Calculated properties

* Sc$_9$B (space group P6$_3$22): r²SCAN atomic volume 23.6 A^3/atom
* YIn3O3 (space group I4132): r²SCAN atomic volume 18.2 A^3/atom
* NiTeSe$_5$ (space group P1): r2SCAN+rVV10 atomic volume 24.2 A^3/atom
* NiMnSc$_6$ (space group Pnma): r²SCAN atomic volume 21.2 A^3/atom